Calculated properties

vacancy-compensated N-doped Hf0.5Zr0.5O2 (monoclinic, P21/c) with 9.38% N on anion sites and 4.69% vacancies on O sites, zero external stress, random alloy modelled by one Hf16Zr16O55N6 SQS
functional: HSE06
remark: not checked against measurements
mean optical dielectric constant: 4.60

t-Hf0.5Zr0.5O2:Ba (P42/nmc) with 3.12% Ba on the cation sublattice and 1.56% charge-compensating V_O on the O sublattice, epitaxially strained to the (111) plane of the polar phase at +1% biaxial strain, in its own lowest-energy orientation, single Zr16Hf15BaO63 SQS
functional: PBEsol
remark: not checked against measurements; the tetragonal cell is distorted, and is tetragonal only on average
mean optical dielectric constant: 5.34

vacancy-compensated Fe-doped Pca2₁ ZrO2, Fe on 6.25% of cation sites and vacancies on 1.56% of O sites, zero external stress, random alloy modelled by one Zr30Fe2O63 SQS
functional: LDA
remark: not checked against measurements
mean optical dielectric constant: 5.68

Ge-doped m-Hf0.25Zr0.75O2 (P21/c), 3.12 cat% Ge, zero external stress, random alloy modelled by one Zr24Hf7GeO64 SQS
functional: r²SCAN+rVV10
remark: not checked against measurements
mean optical dielectric constant: 4.80

t-ZrO2:Ga (P42/nmc) with 6.25% Ga on the cation sublattice and 1.56% charge-compensating V_O on the O sublattice, epitaxially strained to the (001) plane of the polar phase at -2% biaxial strain, in its own lowest-energy orientation, single Zr30Ga2O63 SQS
functional: LDA
remark: not checked against measurements
mean optical dielectric constant: 5.51

polar orthorhombic (Pca21) Hf0.5Zr0.5O2 with S on 3.12% of the anion sites, zero external stress, random alloy modelled by one Hf16Zr16O62S2 SQS
functional: HSE06
remark: not checked against measurements
mean optical dielectric constant: 4.74

t-HfO2:Ba (P42/nmc) with 9.38% Ba on the cation sublattice and 4.69% charge-compensating V_O on the O sublattice, zero external stress, random alloy modelled by one Hf29Ba3O61 SQS
functional: r²SCAN+rVV10
remark: not checked against measurements; the tetragonal cell is distorted, and is tetragonal only on average
mean optical dielectric constant: 4.63

m-phase (P21/c) ZrO2 containing 6.25 at.% Sr on a cation basis and compensating V_O on 3.12% of the O sites, with Sr successively filling adjacent cation planes parallel to (001) of the polar phase, Zr30Sr2O62 supercell, zero stress
functional: r²SCAN+rVV10
remark: not checked against measurements
mean optical dielectric constant: 4.75

t-HfO2:Al (P42/nmc) with 12.5% Al on the cation sublattice and 3.12% charge-compensating V_O on the O sublattice, epitaxially strained to the (001) plane of the polar phase at -2% biaxial strain, in its own lowest-energy orientation, single Hf28Al4O62 SQS
functional: r²SCAN+rVV10
remark: not checked against measurements; the tetragonal cell is distorted, and is tetragonal only on average
mean optical dielectric constant: 4.47

t-HfO2:Be (P42/nmc) with 3.12% Be on the cation sublattice and 1.56% charge-compensating V_O on the O sublattice, epitaxially strained to the (001) plane of the polar phase at -2% biaxial strain, in its own lowest-energy orientation, single Hf31BeO63 SQS
functional: PBEsol
remark: not checked against measurements; the tetragonal cell is distorted, and is tetragonal only on average
mean optical dielectric constant: 5.08

Sr-substituted m-phase Hf0.75Zr0.25O2 (P21/c) with a Sr cation fraction of 3.12% and a compensating O-vacancy fraction of 1.56%, zero external stress, random alloy modelled by one Hf23Zr8SrO63 SQS
functional: r²SCAN+rVV10
remark: not checked against measurements
mean optical dielectric constant: 4.61

tetragonal ZrO2 (P42/nmc), pinned to the (011) surface mesh of the polar phase at +1% biaxial strain, own lowest-energy film orientation
functional: LDA
remark: not checked against measurements
mean optical dielectric constant: 5.52

ZrO2, tetragonal, S.G. P42/nmc, cation sites 3.12% Sr and 3.12% Mo, zero external stress, random alloy modelled by one Zr30SrMoO64 SQS
functional: r²SCAN+rVV10
remark: not checked against measurements
mean optical dielectric constant: 5.10

O-deficient t-ZrO2 (P42/nmc) with 3.12% of O sites vacant and uncompensated, pseudomorphic to the polar phase's (111) plane biaxially strained by -2%, adopting its own minimum-energy orientation, Zr32O62 cell
functional: LDA
remark: not checked against measurements
mean optical dielectric constant: 6.28

t-Hf0.5Zr0.5O2:Ba (P42/nmc) with 3.12% Ba on the cation sublattice and 1.56% charge-compensating V_O on the O sublattice, zero external stress, random alloy modelled by one Zr16Hf15BaO63 SQS
functional: r²SCAN+rVV10
remark: not checked against measurements; the tetragonal cell is distorted, and is tetragonal only on average
mean optical dielectric constant: 4.91

yttrium- and titanium-doped Pca2_1 Hf0.5Zr0.5O2 with the two dopants on 6.25% and 3.12% of the cation sites respectively and 1.56% of the O sites vacant for charge compensation, zero external stress, random alloy modelled by one Zr15Hf14Y2TiO63 SQS
functional: HSE06
remark: not checked against measurements
mean optical dielectric constant: 4.51

Zr-doped t-HfO2 (P42/nmc) at 50% of cation sites, with dopants filling successive neighbouring cation planes perpendicular to the polar-phase b axis, Hf16Zr16O64 supercell, zero stress
functional: LDA
remark: not checked against measurements
mean optical dielectric constant: 5.41

Ce-doped polar orthorhombic (Pca2_1) HfO2 with Ce on 6.25% of cation sites, the dopants filling adjacent cation planes normal to the polar phase's c axis in turn, Hf30Ce2O64 supercell, zero stress
functional: HSE06
remark: not checked against measurements
mean optical dielectric constant: 4.49

monoclinic (P21/c) Hf0.5Zr0.5O2 with Cr on 6.25% of the cation sites and compensating vacancies on 1.56% of the O sites, stress-free, one quasi-random Hf15Zr15Cr2O63 cell
functional: r2SCAN
remark: not checked against measurements
mean optical dielectric constant: 4.72

(Lu, Ta) co-doped monoclinic Hf0.5Zr0.5O2 (P21/c) with 12.5% Lu and 12.5% Ta on the cation sites, zero external stress, random alloy modelled by one Hf12Zr12Lu4Ta4O64 SQS
functional: HSE06
remark: not checked against measurements
mean optical dielectric constant: 4.40

(In, Nb) co-doped monoclinic ZrO2 (P21/c) with 6.25% In and 6.25% Nb on the cation sites, zero external stress, random alloy modelled by one Zr28In2Nb2O64 SQS
functional: r²SCAN+rVV10
remark: not checked against measurements
mean optical dielectric constant: 4.96

tetragonal (P42/nmc) ZrO2 with Ge on 18.8% of the cation sites, stress-free, one quasi-random Zr26Ge6O64 cell
functional: r2SCAN
remark: not checked against measurements; the tetragonal cell is distorted, and is tetragonal only on average; the atoms moved further after the cell was relaxed, which leaves some stress
mean optical dielectric constant: 4.90

polar orthorhombic (Pca21) HfO2 with Sc on 12.5% of the cation sites and Nb on 12.5% of the cation sites, stress-free, one quasi-random Hf24Sc4Nb4O64 cell
functional: r2SCAN
remark: not checked against measurements
mean optical dielectric constant: 4.94

vacancy-compensated Al-doped Pca2₁ Hf0.5Zr0.5O2, Al on 12.5% of cation sites and vacancies on 3.12% of O sites, (111) film, biaxial strain ε = 0%, one quasi-random cation arrangement in a Hf14Zr14Al4O62 cell
functional: PBEsol
remark: not checked against measurements; a more distorted form of the stress-free polar phase is lower
mean optical dielectric constant: 5.09